Computed values

4H-NbSe₂ (#187) | GGA-PBEsol (remark: doubtful) | density of states within about 0.4 eV of the Fermi energy: 0.702 states/eV per atom
orthorhombic Nb₂AsP (#44), neutral P_As defect, under +2% of biaxial strain in the (001) plane ({001} on the underlying tetragonal axes), 36-atom cell | GGA-PBE | density of states within about 0.4 eV of the Fermi energy: 0.294 states/eV per atom